Simulation summary

Cu$_4$PtSi in No. 12 by r²SCAN -> bulk modulus K 184 GPa
ordered La$_3$Sn$_{0.5}$Ge$_{0.5}$ in No. 123 by r²SCAN -> bulk modulus K 45 GPa